{"formula": "MgFe3C", "sg": "R-3m", "case": "P substituting for C, 1 in 7", "xc": "GGA-PBEsol", "lattice constant a [Å]": 5.398, "lattice constant c [Å]": 6.616, "mean distance from the doped site to its 6 nearest neighbours [Å]": 2.087, "change in volume per atom [%]": 3.750}
{"formula": "2H-MoS2", "case": "La incorporated on the Mo sublattice, 1 out of 8", "xc": "rVV10", "lattice constant a [Å]": 3.337, "lattice constant c [Å]": 12.26, "mean distance from the doped site to its 6 nearest neighbours [Å]": 2.707, "change in volume per atom [%]": 6.272}